First-principles data

Q: What does PBE give for tetragonal CrMoO6 (No. 99) (remark: doubtful)?
A: The unit-cell edge length c is 4.691 Å.

Q: What does PBEsol give for Pb4HfZrSn2O12 (Amm2) (+1% biaxial strain in the (100) plane)?
A: The cell volume per atom is 14.2 Å^3/atom.